- Sr6CaH12 (R-3): DFT (r2SCAN) magnetic moment 0.07 μB/atom
- F-43m TmNiSb(100) on Fd-3m Ge(100): r2SCAN+rVV10 with HSE06 band edges (remark: 4f levels left out) valence-band edge of TmNiSb above that of Ge -0.167 eV, conduction-band edge of TmNiSb above that of Ge -0.455 eV